Calculated properties

cubic indium monophosphide (space group F-43m, no. 216), Nb substitutional on In, charge +2, atom: P with 1 Nb at 2.40 Å and 3 In at 2.66 Å, 2.4 Å from the defect; HSE06 ΔSCF on r2SCAN geometries (remark: such values missed their lab check, which had only other elements; one k-point can split like atoms by about 0.3 eV); ΔBE(P 2p) vs. defect-free bulk 0.67 eV